At the AM05 level, Al5 Hf1 Ta1 Ti1 (P4/mmm) shows a density of states within about 0.2 eV of the Fermi energy of 0.398 states/eV per atom.

According to HSE06, Cl2 Pb2 Si1 Sr1 (C2/m) (remark: doubtful: the cell and its end members may not have kept one structure) has an excess enthalpy over a mechanical mixture of Immm Sr3SiCl2 and Immm Pb3SiCl2 of -175.0 meV/atom.

At the HSE06 level, Al4 In1 P5 (I-4m2) shows a bulk modulus of 86 GPa.

At the r2SCAN level, C1 Ge1 Si2 (P-4m2) shows a density of states within about 0.2 eV of the Fermi energy of 0.123 states/eV per atom, an orientationally averaged unscreened plasma frequency of 2.075 eV, a ħω_p,ab of 2.208 eV, a Drude ħω_p (c-axis component) of 1.779 eV, a ρ × λ (directional average) of 62.82 10⁻¹⁶ Ω m² and an in-plane ρ0 × λ (⊥ c) of 54.00 10⁻¹⁶ Ω m².